First-principles data

A C atom (in C16H41HfN4; bonded to 3 H and C; C-C 1.52 Å) of reacted Hf(NEt2)4 (turned into C16H41HfN4 (with H from the slab, on O)) on OH-terminated amorphous SiO$_2$ (4.1 OH nm⁻²) (coverage 0.34 per nm²) was studied in r²SCAN ΔSCF on r²SCAN+rVV10 geometries (remark: not checked against measurements; one small patch, and a learned potential made the glass; the surface is metastable, as it has a lower form; other products may be lower), where its initial-state part of the C 1s shift (relative to C bonded to 3 H and C in gaseous Hf(NEt2)4) equals 0.04 eV.
B$_{O}$ in α-BeO (charge -3, no free-carrier scattering, 1e20 defects/cm³) was studied in r²SCAN + T-matrix and Boltzmann transport (remark: this method missed its lab check on dopants that give free carriers; the defect's scattering is probably a little low), where its mode-averaged phonon-defect scattering rate at 3 THz with only the interatomic force constants (IFCs) perturbed equals 1.7 ns⁻¹, its mode-averaged phonon-defect scattering rate at 4 THz with only the interatomic force constants (IFCs) perturbed equals 6.6 ns⁻¹, its mode-averaged phonon-defect scattering rate at 6 THz with only the interatomic force constants (IFCs) perturbed equals 120 ns⁻¹, its mode-averaged phonon-defect scattering rate at 8 THz with only the interatomic force constants (IFCs) perturbed equals 120 ns⁻¹, its mode-averaged phonon-defect scattering rate at 12 THz with only the interatomic force constants (IFCs) perturbed equals 230 ns⁻¹ and its mode-averaged phonon-defect scattering rate at 16 THz with only the interatomic force constants (IFCs) perturbed equals 270 ns⁻¹.
The Be$_{C}$-Be$_{C}$ complex in diamond (C) (charge +1, spin 1/2, about Cs symmetry, nucleus: C with 3 C at 1.50 to 1.53 Å and 1 Be at 1.86 Å, 2.71 Å from the atom with the most spin, mean of 2 alike) was studied in DD-PBE0 on HSE06 geometries, where its isotropic ¹³C hyperfine coupling constant equals 32.3 MHz, its dipolar ¹³C hyperfine coupling constant T (A∥ = a$_{iso}$ + 2T) equals 12.5 MHz and its N↑ − N↓ in the atom's Voronoi cell equals 0.104 electrons.
Li$_2$Sn$_5$ (space group P4/mbm, no. 127) (r2SCAN structure) was studied in LAK, where its (ρ₀λ)_a, constant mean free path equals 10.9 ×10⁻¹⁶ Ω m², its resistivity–mean free path product for transport along c, constant-λ approximation equals 10.5 ×10⁻¹⁶ Ω m² and its constant-mean-free-path ρλ (harmonic mean over the three principal axes) equals 10.7 ×10⁻¹⁶ Ω m².
Within harmonic transition-state theory on RPBE//rev-vdW-DF2, the reaction Ir(CH$_2$CHCH$_2$)* + H* → Ir* + CH$_3$CHCH$_2$* on Ir(100) (remark: the saddle is only one stage's, and another may be higher; DFT didn't follow the whole path; an earlier saddle may be higher) is found to have a common logarithm of the rate constant of the forward reaction in s⁻¹ per site, at 200 °C and unit coverages of -0.3, a common logarithm of the rate constant of the forward reaction in s⁻¹ per site, at 300 °C and unit coverages of 2.0, a common logarithm of the rate constant of the forward reaction in s⁻¹ per site, at 400 °C and unit coverages of 3.6 and a log10 of the reverse rate coefficient in s⁻¹ per surface site at 300 °C, for unit coverages of the reacting species of 6.1.
perovskite SrHfO3 with 1 Zn for Sr in 8 formula units (stress-free, space group Pm, pseudocubic axes a ≤ b ≤ c) was studied in PBEsol on r²SCAN+rVV10 geometries (remark: not checked against measurements), where its mean Born dynamical charge of hafnium in the a direction equals 5.78 e, its mean Born effective charge Z*$_{bb}$ of Hf equals 5.57 e, its mean Z*$_{cc}$(Hf) equals 5.65 e, its mean Born dynamical charge of oxygen in the a direction equals -2.75 e, its mean Born effective charge Z*$_{bb}$ of O equals -2.67 e and its mean Z*$_{cc}$(O) equals -2.70 e.
Ti-doped 2H-MoS$_2$ (P63/mmc, 12.5% of Mo sites substituted, 2.3×10²¹ cm⁻³) (bulk layered crystal, periodic array of neutral dopants, at the undoped r2SCAN+rVV10 lattice, no spin-orbit coupling) was studied in LAK on r²SCAN+rVV10 geometries (remark: not checked against measurements), where its E$_v$(doped) − E$_v$(undoped) for the lowest sublevel of the split edge equals -0.612 eV, its spectral weight of the lowest sublevel of the split valence band edge equals 20 %, its energy shift upon doping of the second-lowest component of the split valence band maximum equals 0.451 eV and its SW of the 2nd-lowest VBM sublevel equals 78 %.
Within GGA-PBEsol, the band of the bend of NH bonded to Ga and Hf (one mode per cell) at the reacting site after the step N-H* + HfCl4 → N-HfCl3* + HCl on (10$\bar{1}$0) face of GaN whose topmost Ga atoms each carry one NH$_2$ and whose topmost N atoms each carry one H (1.0 nm² cell) (remark: not checked against measurements; the product may have lower forms; rough, from few k-points) is found to have an I$_{IR}$ per cell (in-plane, x + y) of 170 km/mol.
Within HSE06 on r²SCAN geometries, an O atom (bonded to 2 In and 2 Zn; 3.28 Å from the defect) at an O vacancy (charge +2; the missing O was bonded to 1 In, 1 Ga and 1 Zn; nearest metals Ga at 1.8 Å, Zn at 2.1 Å, In at 2.4 Å, Zn at 3.3 Å and In at 3.4 Å) in amorphous indium gallium zinc oxide with an atomic ratio of In:Ga:Zn = 5:1:3 (remark: such values missed their lab check; a learned potential made the glass) is found to have an oxygen-17 quadrupolar coupling C_Q of 3.62 MHz.
Within PBE0-D3(BJ)/SMD//B3LYP-D4, Si-Si bond cleavage in SiH$_2$(OH)-SiH$_3$ (a cluster model of silicon) by NH$_2$O⁻ in aqueous solution (3 further explicit waters, etchant at 1 mol/L, associative path) (remark: this method missed its lab check; the change with temperature is unreliable) is found to have a log10 of the pseudo-first-order Eyring rate constant per bond in s⁻¹ at 80 °C and 1 mol/L etchant of 7.0.
An O atom (neighbours Zn at 1.90 Å (which has 4 O), In at 2.14 Å (5 O), In at 2.17 Å (6 O), In at 2.48 Å (7 O); 3.91 Å from the defect) at an O vacancy holding one H (charge -1; as H on metal; the missing O was bonded to 3 In; nearest metals In at 1.9 Å, In at 2.0 Å, In at 3.4 Å, In at 3.5 Å and Zn at 3.5 Å) in amorphous indium-zinc oxide (5:1 In:Zn) was studied in LAK ΔSCF on r²SCAN geometries (remark: not checked against measurements; a learned potential made the glass; it may ionize in a larger cell; metals trap two of the electrons, and in HSE06 such forms are almost never as stable as charge +1; without the cell's charged background, about 0.2 eV higher per unit of positive charge), where its E$_B$(O 1s) − ⟨E$_B$(O 1s, defect-free film)⟩ equals -0.90 eV.
Within r²SCAN ΔSCF, the Ba$_{Hf}$-Li$_{i}$ complex in baddeleyite-type HfO$_2$ (charge -1, atom: Li with 5 O at 1.83 to 2.27 Å and 4 Hf at 2.62 to 2.78 Å, part of the defect) (remark: such values missed their lab check, which had only other elements) is found to have a ΔE$_B$(Li 1s) relative to Li_Hf (q = -3) of 0.41 eV, an initial-state contribution to the Li 1s core-level shift relative to substitutional Li on the Hf site in charge state -3 of 1.15 eV and a core-hole screening contribution to the Li 1s binding-energy shift with respect to substitutional Li_Hf with charge -3 of -0.74 eV.
Within r²SCAN on r²SCAN+rVV10 geometries, a free-standing Hf$_{0.5}$Zr$_{0.5}$O$_2$ slab (parent phase: monoclinic P21/c, orientation: (111), cation layers: 6) (Hf and Zr in alternate planes, bare, doped with 2 Y for Hf and 1 O vacancy per 49 Å² cell, dopants in the middle layers) (remark: not checked against measurements) is found to have a doping reaction energy (reactant: bixbyite Y$_2$O$_3$, by-product: monoclinic HfO$_2$) of 0.689 eV per Y and an absolute change on doping in the vacuum-level difference between the two faces of 0.25 eV.
Within r²SCAN+rVV10, the etch step *Ga + *AsH + HF(g) + H2O(g) → *Ga-F + *AsH-H + H2O(g) (HF splitting its H-F bond over Ga and AsH, with H2O as the proton's relay) on GaAs(110), with one OH on each top Ga and one H on each top As (1.35 nm² cell) (remark: the surface is metastable, as it has a lower form) is found to have a zero-point contribution to E$_{coads}$ of both molecules before reaction of 0.20 eV and a ZPVE correction to ΔE$_{rxn}$ (separated products relative to separated reactants) of 0.01 eV.
Within r²SCAN+rVV10, the etch step (*Si)SiF3 + Br2(g) → *SiBr + SiBrF3(g) (Br2 breaking the last Si-Si back bond; once the site has reacted with 2 F2) on Si(100)-(2×1), with one F on each dimer atom (1.18 nm² cell) (remark: not checked against measurements) is found to have a reactant adsorption energy (negative if bound) of -0.26 eV.
Within GGA-PBEsol, Hf/W(110), single adatom at a close-packed step (remark: the same calculation in r2SCAN+rVV10 missed its lab check on metal adatoms) is found to have a ΔE$_{ads}$ at the bottom of the step, from the free atom (negative for exothermic adsorption) of -7.967 eV.